We ran r²SCAN+rVV10 on AlZn2CuSe4(101) surface in I-42m and found that its specific surface energy is 0.65 J/m2.
We ran DFT-r2SCAN on Ga2Ti3N(211) surface in P4_132 and found that its work function Φ is 3.59 eV.